Computed values

Task: estimate the Ziman's formula (on r²SCAN's electron-phonon coupling, with PBEsol's spin-orbit correction) result for scandium zirconium antimonide (Sc₃Zr₂Sb₃) in P6₃/mcm.
Answer: phonon-limited TCR at 300 K 0.366 % per K

Q: What does Ziman's formula (on r²SCAN's electron-phonon coupling, with PBEsol's spin-orbit correction) give for Zr₂CBi in P6₃/mmc?
A: The phonon-limited TCR at 300 K is 0.370 % per K.

Q: What does Ziman's formula (on r²SCAN's electron-phonon coupling, with PBEsol's spin-orbit correction) give for ordered Hf₀.₂₅Zr₀.₇₅N in R3̄m?
A: The phonon-limited TCR at 300 K is 0.417 % per K.

Q: What does Ziman's formula (on r²SCAN's electron-phonon coupling, with PBEsol's spin-orbit correction) give for Y₂C₂Te in C2/c?
A: The phonon-limited TCR at 300 K is 0.366 % per K.

Task: estimate the Ziman's formula (on r²SCAN's electron-phonon coupling, with PBEsol's spin-orbit correction) result for the Ta-W-Mo compound Ta₃W₂Mo₄ in I4/mmm (spin-orbit: if heavy).
Answer: phonon-limited TCR at 300 K 0.375 % per K

Task: estimate the Ziman's formula (on r²SCAN's electron-phonon coupling, with PBEsol's spin-orbit correction) result for the Hf-Ru compound Hf₃Ru₂ in I4/mmm (spin-orbit: if heavy).
Answer: phonon-limited TCR at 300 K 0.354 % per K

Q: What does Ziman's formula (on r²SCAN's electron-phonon coupling, with PBEsol's spin-orbit correction) give for scandium iridium silicide (Sc₄Ir₇Si₆) in Im3̄m?
A: The phonon-limited TCR at 300 K is 0.383 % per K.